DFT results

Task: estimate the r²SCAN result for Mg2Pt5B in I4mm.
Answer: critical temperature for superconductivity with Coulomb parameter μ* = 0.10 0.00 K and critical temperature for superconductivity with Coulomb parameter μ* = 0.16 0.00 K

Q: What does r²SCAN + SOC give for electrons in the conduction band of InAlSeS$_2$ in #36?
A: The maximum S²σ/τ at room temperature for abs(S) ≥ 100 μV/K is 2.1 ×10¹⁰ W/(m K² s) and the maximum S²σ/τ at 600 K for abs(S) ≥ 100 μV/K is 16 ×10¹⁰ W/(m K² s).